{"compound": "YRh3Sb", "space_group": "I4mm", "method": "r²SCAN", "cell volume per atom [Å3/atom]": 19.0}
{"compound": "Sr6Cu3N5", "space_group": "P42mc", "system": "interstitial Co", "method": "r²SCAN", "change in the cell's net magnetic moment due to a single cobalt interstitial [μB]": 1.13}
{"compound": "monoclinic Sb2F7", "space_group": "P21/m, No. 11", "system": "(1 1 0)-oriented surface", "method": "r²SCAN+rVV10", "surface energy [J/m2]": 0.28}
{"compound": "orthorhombic aluminum molybdate", "method": "HSE06", "calculated minimum vertical gap between the valence and conduction bands [eV]": 5.48, "calculated electronic band gap Eg with SOC included [eV]": 5.42, "density [g cm⁻³]": 3.39, "energy relative to the most stable decomposition products [meV atom⁻¹]": -56}
{"compound": "tetragonal Zr2Ni2GaSb", "space_group": "I-42d, No. 122", "method": "r²SCAN+rVV10", "cell volume per atom [Å3/atom]": 17.8}
{"compound": "monoclinic BiSb3Se6", "space_group": "P21/m, No. 11", "system": "(1 0 2)-oriented surface", "method": "r²SCAN+rVV10", "surface energy [J/m2]": 0.30}
{"compound": "monoclinic K2Nb3F9", "space_group": "C2/m, No. 12", "method": "r²SCAN+rVV10", "remark": "or more", "effective electron mass mn* in the direction of lowest mass [m₀]": 50.00, "electron effective mass in the heaviest direction [m₀]": 50, "mh* along the lightest direction [m₀]": 50.00, "maximum eigenvalue of the hole effective-mass tensor [m₀]": 50}
{"compound": "monoclinic Gd(OH)2Cl", "space_group": "P21/m, No. 11", "method": "r²SCAN", "remark": "the magnetic order is undecided", "total magnetic moment per atom [Bohr magnetons per atom]": 1.17}
{"compound": "tetragonal copper aluminum ditelluride", "space_group": "I-42d, No. 122", "method": "PBEsol", "density [g cm⁻³]": 5.35, "energy relative to the most stable decomposition products [meV atom⁻¹]": -28, "measured": "density = 5.47 g/cm³ (chalcopyrite, 298 K)"}
{"compound": "orthorhombic Hf3ZnN", "space_group": "Cmcm, No. 63", "system": "(0 1 0)-oriented surface", "method": "r²SCAN", "surface energy [J/m2]": 2.20}
{"compound": "tetragonal ZrPdCu", "space_group": "I4mm, No. 107", "method": "r²SCAN", "density [g cm⁻³]": 8.87, "energy relative to the most stable decomposition products [meV atom⁻¹]": 5, "energy of cohesion [eV/atom]": 5.07, "total density of states (TDOS) at EF [per eV per atom]": 0.45}
{"compound": "tetragonal HoPd5Si", "space_group": "P4/mmm, No. 123", "system": "(0 0 1)-oriented surface", "method": "r²SCAN", "surface energy [J/m2]": 1.85}
{"compound": "monoclinic Zn3Te2Se", "space_group": "Cc, No. 9", "method": "HSE06", "calculated minimum vertical gap between the valence and conduction bands [eV]": 2.23}
{"compound": "tetragonal LiAu6Zn2", "space_group": "P42/mnm, No. 136", "method": "r²SCAN", "cell volume per atom [Å3/atom]": 16.0}
{"compound": "tetragonal ordered Hf0.5Zr0.5C", "space_group": "P4/mmm, No. 123", "method": "r²SCAN", "modulus of rigidity (G) [GPa]": 184, "E-modulus [GPa]": 438}
{"compound": "orthorhombic TmPt2Si", "space_group": "Pnma, No. 62", "method": "r²SCAN", "E_f [eV/atom]": -1.27}